Simulation summary

| Crystal | Case | Method | VRH Poisson's ratio | Longitudinal wave velocity of the polycrystalline aggregate [km s⁻¹] | Transverse sound velocity v_t of the polycrystalline aggregate [km s⁻¹] | Elastic-constant Debye temperature T_D [K] | expt. |
|---|---|---|---|---|---|---|---|
| periclase (magnesium monoxide) | at 6 GPa | DFT (PBEsol) | 0.196 | 9.951 | 6.117 | 964.6 | MgO (Fm-3m) at ambient pressure: Debye temperature = 946 K (limit as T approaches 0 K); MgO (periclase, Fm-3m) at ambient pressure: longitudinal speed of sound = 9.68 km/s (298 K, isotropic average from elastic moduli), transverse speed of sound = 6.01 km/s; MgO (rock salt, Fm-3m) at ambient pressure: Poisson's ratio = 0.184 (293 K, Hill average of single-crystal constants, resonance) |